Calculated properties

At the PBEsol level, neutral hydrogen at an interstitial site (H<sub>i</sub>) in triclinic Pd<sub>3</sub>As (No. 1) (in the palladium-rich limit, using a cell of 32 atoms) shows a ΔE<sub>f</sub> of -0.01 eV.
At the r²SCAN level, orthorhombic Ga<sub>4</sub>As<sub>3</sub>Bi (No. 38) shows a computed HOMO-LUMO energy gap ΔE<sub>HL</sub> of 0.000 eV.
According to GAM, monoclinic CaY<sub>2</sub>HfP<sub>4</sub> (No. 10) has an average volume per atom of 21.5 A^3/atom.
At the vdW-DF-C09 level, a lithium dopant on a sodium site (LiNa) (site 2 of 2) in rhombohedral KNa<sub>2</sub>BiBr<sub>6</sub> (No. 146) (1 of 6 replaced) (remark: doubtful: it includes the strain energy of another functional's geometry) shows a substitution energy of 0.13 eV.
According to SevenNet-l3i5 (machine-learned potential), Mg4HfAg5 (P4/mmm) has a bulk modulus B of 74 GPa.
According to B1WC, a zinc dopant on an aluminum site (ZnAl) (site 1 of 2) in trigonal YScAlN<sub>3</sub> (No. 156) (1 of 8 replaced) (remark: doubtful: the k-mesh, or the interpolation on it, may be too coarse) has a computed widest DOS gap near the Fermi level E<sub>F</sub> of 0.563 eV, a total spin moment m<sub>s</sub> of the cell of 0.500 μ_B and a largest local spin magnetic moment μ<sub>spin</sub> of 0.037 μ_B.
According to BLYP, an arsenic dopant on a tin site (AsSn) (site 2 of 2) in orthorhombic Cu<sub>5</sub>AuSn<sub>2</sub> (No. 38) (25% As doping) has a near-Fermi-level density of states (DOS, window half-width ≈ 0.4 eV) of 0.286 states/eV per atom.
According to HSE06, a (11-20)-oriented rhombohedral Y<sub>5</sub>P<sub>4</sub>Sb surface (No. 166) (8.0 Å thick) has a valence band maximum below the vacuum level of 3.91 eV.
At the PET-MAD-S 1.6+D3(BJ) (machine-learned potential) level, tetragonal Ag<sub>3</sub>InAl<sub>2</sub>Se<sub>6</sub> (No. 82) shows a bulk modulus B of 55 GPa.
At the r2SCAN+D3(BJ) level, SbAsS3 (Pnma) shows an a of 11.25 angstrom, a lattice constant b of 3.707 angstrom and a cell length c of 11.29 angstrom.
At the r2SCAN+D3(BJ) level, an aluminum dopant on a mercury site (AlHg) (site 2 of 2) in trigonal MgCdHgS<sub>3</sub> (No. 156) (1 of 6 replaced) (remark: doubtful: the moment doesn't fit the electron count, so bands are partly filled on this k-mesh) shows a total spin moment m<sub>s</sub> of the cell of 0.556 μ_B and a largest local spin magnetic moment μ<sub>spin</sub> of 0.059 μ_B.
According to HSE06, a neutral O vacancy (6-fold site) in Ba3LaSn2O9 (P-3m1) (30-atom cell, from the pure elements) (remark: doubtful: it includes the strain energy of another functional's geometry) has a ΔE<sub>f</sub> of -2.05 eV.
At the PBEsol level, a (110)-oriented cubic TiIrZnGa surface (No. 216) (12.9 Å thick) shows a computed bandgap of 0.00 eV.
At the PBEsol level, neutral antisite hafnium on the ruthenium sublattice (HfRu) in cubic HfCrRuAl (No. 216) (32-atom host supercell) (remark: doubtful) shows a total spin moment m<sub>s</sub> of the cell of 20 μ_B and a largest local spin magnetic moment μ<sub>spin</sub> of 2.691 μ_B.
At the LDA level, a (110)-oriented tetragonal Zr<sub>2</sub>Pt<sub>2</sub>GaBi surface (No. 122) (11.2 Å thick) (remark: doubtful: it includes the strain energy of another functional's geometry) shows a surface formation energy of 1.80 J m-2.
According to LDA (VWN), L12 NbIr<sub>3</sub> has a near-Fermi-level density of states (DOS, window half-width ≈ 0.4 eV) of 0.457 states/eV per atom.